{"compound": "Al2CH2", "space_group": "I-4m2", "method": "PBEsol", "energy of formation [eV/atom]": 0.16}
{"compound": "Mo3Ta2W", "space_group": "Amm2", "system": "+4.5% shear strain between [001] and [100]", "method": "r2SCAN+rVV10", "density of states within about 0.2 eV of the Fermi level [states/eV per atom]": 0.485}